Calculated properties

| Crystal | Space group | System | Theory | Result |
|---|---|---|---|---|
| MgVO3 | Cmcm, No. 63 | Bi_V defect, 1 out of 8 | LDA | net spin moment of the cell 6 μB; largest spin moment on one atom 1.008 μB |
| Na5HCl4(11-20) surface | R-3m, No. 166 | 5.8 Å thick film | PBEsol+D3 | electron affinity 1.3 eV |
| La3SeO3 | R-3, No. 148 | N_O defect, with 16.7% nitrogen | TASK | net spin moment of the cell 1 μB; largest spin moment on one atom 0.034 μB |
| InSn3Se4(110) surface | P4/mmm, No. 123 | 5.9 Å thick film | r²SCAN | work function 4.2 eV |